{"formula": "Ti3Co4In", "sg": "No. 166", "xc": "DFT (r2SCAN)", "number of electrons in occupied 3d states per Ti atom": 2.9, "centroid of the occupied Ti 3d PDOS (EF = 0) [eV]": -2.24, "number of electrons in occupied 3d states per Co atom": 7.8, "centroid of the occupied Co 3d PDOS (EF = 0) [eV]": -2.26, "number of electrons in occupied 5s states per In atom": 1.2, "centroid of the occupied In 5s PDOS (EF = 0) [eV]": -6.81}
{"formula": "NaCd2GaF8", "sg": "Cmmm", "xc": "DFT (r2SCAN)", "number of electrons in occupied 4d states per Cd atom": 10, "occupied Cd 4d band centre relative to the VBM [eV]": -4.61, "number of electrons in occupied 4s states per Ga atom": 0.4, "occupied Ga 4s band centre relative to the VBM [eV]": -5.40, "number of electrons in occupied 4p states per Ga atom": 0.5, "occupied Ga 4p band centre relative to the VBM [eV]": -3.18}
{"formula": "La3Ni2Ga4", "sg": "No. 12", "xc": "DFT (r2SCAN)", "number of electrons in occupied 4s states per Ga atom": 1.1, "centroid of the occupied Ga 4s PDOS (EF = 0) [eV]": -6.15, "number of electrons in occupied 4p states per Ga atom": 2.2, "centroid of the occupied Ga 4p PDOS (EF = 0) [eV]": -2.05}
{"formula": "BaPt3AuGa", "sg": "No. 187", "xc": "DFT (r2SCAN)", "number of electrons in occupied 5p states per Ba atom": 6.0, "centroid of the occupied Ba 5p PDOS (EF = 0) [eV]": -13.35, "number of electrons in occupied 5d states per Pt atom": 9.1, "centroid of the occupied Pt 5d PDOS (EF = 0) [eV]": -2.99, "number of electrons in occupied 5d states per Au atom": 9.6, "centroid of the occupied Au 5d PDOS (EF = 0) [eV]": -4.65}
{"formula": "C8H12CuN6O4", "sg": "No. 2", "xc": "r2SCAN+rVV10", "number of electrons in occupied 2p states per N atom": 3.1, "occupied N 2p band centre relative to the VBM [eV]": -5.95, "number of electrons in occupied 1s states per H atom": 0.7, "occupied H 1s band centre relative to the VBM [eV]": -6.78}
{"formula": "K2Hf(OH)6", "sg": "No. 148", "xc": "r2SCAN+rVV10", "number of electrons in occupied 3p states per K atom": 6.0, "occupied K 3p band centre relative to the VBM [eV]": -11.09, "number of electrons in occupied 5d states per Hf atom": 1.8, "occupied Hf 5d band centre relative to the VBM [eV]": -2.90, "number of electrons in occupied 2p states per O atom": 5.1, "occupied O 2p band centre relative to the VBM [eV]": -1.81}
{"formula": "Na2Sc2TeS6", "sg": "C2/m", "xc": "DFT (r2SCAN)", "number of electrons in occupied 3d states per Sc atom": 1.6, "number of electrons in occupied 5s states per Te atom": 1.9, "occupied Te 5s band centre relative to the VBM [eV]": -10.96, "number of electrons in occupied 5p states per Te atom": 2.9, "number of electrons in occupied 3p states per S atom": 4.8, "occupied S 3p band centre relative to the VBM [eV]": -2.20}
{"formula": "Rb4TlO3", "sg": "No. 9", "xc": "r2SCAN+rVV10", "number of electrons in occupied 2p states per O atom": 5.2, "occupied O 2p band centre relative to the VBM [eV]": -1.50}
{"formula": "Pd7Bi", "sg": "No. 225", "xc": "DFT (r2SCAN)", "number of electrons in occupied 4d states per Pd atom": 9.3, "centroid of the occupied Pd 4d PDOS (EF = 0) [eV]": -2.43, "number of electrons in occupied 6s states per Bi atom": 1.7, "centroid of the occupied Bi 6s PDOS (EF = 0) [eV]": -11.42, "number of electrons in occupied 6p states per Bi atom": 2.8, "centroid of the occupied Bi 6p PDOS (EF = 0) [eV]": -4.82}
{"formula": "CsRbRu2S4", "sg": "Cm", "xc": "r2SCAN+rVV10", "number of electrons in occupied 3p states per S atom": 4.6, "occupied S 3p band centre relative to the VBM [eV]": -3.76}
{"formula": "K2TlNpO5", "sg": "No. 71", "xc": "DFT (r2SCAN)", "number of electrons in occupied 3p states per K atom": 6.0, "occupied K 3p band centre relative to the VBM [eV]": -12.27, "number of electrons in occupied 6s states per Tl atom": 1.8, "occupied Tl 6s band centre relative to the VBM [eV]": -3.60, "number of electrons in occupied 6p states per Tl atom": 0.4, "occupied Tl 6p band centre relative to the VBM [eV]": -2.57}
{"formula": "Y5Ni2Al3", "sg": "No. 63", "xc": "DFT (r2SCAN)", "number of electrons in occupied 4d states per Y atom": 2.0, "centroid of the occupied Y 4d PDOS (EF = 0) [eV]": -1.64, "number of electrons in occupied 3d states per Ni atom": 8.9, "centroid of the occupied Ni 3d PDOS (EF = 0) [eV]": -2.12, "number of electrons in occupied 3p states per Al atom": 2.5, "centroid of the occupied Al 3p PDOS (EF = 0) [eV]": -1.98}
{"formula": "SrGe7N10", "sg": "No. 7", "xc": "DFT (r2SCAN)", "number of electrons in occupied 4s states per Ge atom": 0.8, "occupied Ge 4s band centre relative to the VBM [eV]": -9.85, "number of electrons in occupied 4p states per Ge atom": 1.2, "occupied Ge 4p band centre relative to the VBM [eV]": -4.41, "number of electrons in occupied 2p states per N atom": 4.4, "occupied N 2p band centre relative to the VBM [eV]": -2.95}
{"formula": "Ag4PaF10", "sg": "No. 87", "xc": "DFT (r2SCAN)", "number of electrons in occupied 4d states per Ag atom": 9.8, "centroid of the occupied Ag 4d PDOS (EF = 0) [eV]": -1.34, "number of electrons in occupied 6d states per Pa atom": 1.3, "centroid of the occupied Pa 6d PDOS (EF = 0) [eV]": -5.57, "number of electrons in occupied 5f states per Pa atom": 1.3, "centroid of the occupied Pa 5f PDOS (EF = 0) [eV]": -4.33}
{"formula": "Cs2CuCrS4", "sg": "C2/c", "xc": "r2SCAN+rVV10", "number of electrons in occupied 3p states per S atom": 4.8, "occupied S 3p band centre relative to the VBM [eV]": -2.92}
{"formula": "K4U3PuS8", "sg": "No. 166", "xc": "r2SCAN+rVV10", "number of electrons in occupied 5f states per Pu atom": 5.4, "centroid of the occupied Pu 5f PDOS (EF = 0) [eV]": -1.05, "number of electrons in occupied 3p states per S atom": 4.7, "centroid of the occupied S 3p PDOS (EF = 0) [eV]": -3.85}
{"formula": "Ba3CuGa4", "sg": "No. 59", "xc": "DFT (r2SCAN)", "number of electrons in occupied 4p states per Ga atom": 2.7, "centroid of the occupied Ga 4p PDOS (EF = 0) [eV]": -1.86}
{"formula": "BaBiO(AsO4)", "sg": "No. 12", "xc": "DFT (r2SCAN)", "number of electrons in occupied 5p states per Ba atom": 5.9, "occupied Ba 5p band centre relative to the VBM [eV]": -9.93, "number of electrons in occupied 6s states per Bi atom": 1.7, "occupied Bi 6s band centre relative to the VBM [eV]": -7.92, "number of electrons in occupied 6p states per Bi atom": 1.4, "occupied Bi 6p band centre relative to the VBM [eV]": -3.00}
{"formula": "SrCuIn2", "sg": "No. 63", "xc": "DFT (r2SCAN)", "number of electrons in occupied 3d states per Cu atom": 9.8, "centroid of the occupied Cu 3d PDOS (EF = 0) [eV]": -3.21, "number of electrons in occupied 5s states per In atom": 1.3, "centroid of the occupied In 5s PDOS (EF = 0) [eV]": -5.47, "number of electrons in occupied 5p states per In atom": 2.5, "centroid of the occupied In 5p PDOS (EF = 0) [eV]": -2.48}
{"formula": "Cs2Ge4O9", "sg": "P63/m", "xc": "DFT (r2SCAN)", "number of electrons in occupied 2p states per O atom": 5.1, "occupied O 2p band centre relative to the VBM [eV]": -2.29}
{"formula": "La2Pt4Ga5", "sg": "No. 69", "xc": "DFT (r2SCAN)", "number of electrons in occupied 5d states per La atom": 2.0, "centroid of the occupied La 5d PDOS (EF = 0) [eV]": -2.76, "number of electrons in occupied 4f states per La atom": 0.2, "centroid of the occupied La 4f PDOS (EF = 0) [eV]": -2.08, "number of electrons in occupied 5d states per Pt atom": 8.9, "centroid of the occupied Pt 5d PDOS (EF = 0) [eV]": -3.56}
{"formula": "LiNb2O5", "sg": "No. 63", "xc": "DFT (r2SCAN)", "number of electrons in occupied 4d states per Nb atom": 2.7, "centroid of the occupied Nb 4d PDOS (EF = 0) [eV]": -6.64, "number of electrons in occupied 2p states per O atom": 4.9, "centroid of the occupied O 2p PDOS (EF = 0) [eV]": -6.26}
{"formula": "BaAgO2", "sg": "No. 123", "xc": "DFT (r2SCAN)", "number of electrons in occupied 4d states per Ag atom": 9.4, "centroid of the occupied Ag 4d PDOS (EF = 0) [eV]": -4.14, "number of electrons in occupied 5p states per Ba atom": 5.9, "centroid of the occupied Ba 5p PDOS (EF = 0) [eV]": -11.25, "number of electrons in occupied 2p states per O atom": 5.2, "centroid of the occupied O 2p PDOS (EF = 0) [eV]": -2.27}
{"formula": "Y3Rh2PdSn3", "sg": "No. 189", "xc": "DFT (r2SCAN)", "number of electrons in occupied 5s states per Sn atom": 1.3, "centroid of the occupied Sn 5s PDOS (EF = 0) [eV]": -7.85, "number of electrons in occupied 5p states per Sn atom": 2.8, "centroid of the occupied Sn 5p PDOS (EF = 0) [eV]": -2.83}